Calculations on an Ir atom occupying a Ga lattice site (Ir_Ga) in GaN (charge -1, spin 3/2, about C3v symmetry, nucleus: Ga with 4 N at 1.95 Å, 5.25 Å from the atom with the most spin) with DD-PBE0 on HSE06 geometries yield a CQ(⁶⁹Ga) of -0.75 MHz and a local spin population from Voronoi analysis of 0.003 electrons.